According to r²SCAN+U fit to orders, tetragonal Rb3Mn2Cl7 (space group I4/mmm) has a magnon bandwidth from energy mapping of 11 meV, a Curie-Weiss temperature from energy mapping of -135 K, a magnon velocity from energy mapping of 5.9 km s⁻¹ and a mean-field T_N from exchange constants fitted to magnetic orderings of 113 K.